With DFT-HSE06, we obtain for a C-for-As substitution (C$_{\mathrm{As}}$) in trigonal SrZn$_{2}$As$_{2}$ (P$\bar{3}$m1) a (0/−) acceptor level above the valence band of 0.01 eV and a (0/−) acceptor level below the conduction band of 1.13 eV.
Calculations on the monoclinic ZrCu (010) surface (Cm) (top layer Zr, then 2 Cu and, on the other side, top layer Zr$_{2}$Cu$_{2}$, then Zr) with DFT-r2SCAN yield a mean specific surface energy of 1.87 J m⁻² and a tensile surface stress averaged over both faces and all in-plane directions of 1.7 N/m.
With DFT-r2SCAN, we obtain for the (100) surface of cubic Hf3N4 (I-43d) (ending in half a plane of Hf over 2 N, from the bulk band edges) a VBM depth below vacuum of 3.71 eV.
Calculations on S on Br's site in PrOBr (P4/nmm) (in the growth that favours it most) with r2SCAN+rVV10 with HSE06 band edges yield a formation energy (E$_{F}$ = E$_{g}$/2) of 0.35 eV.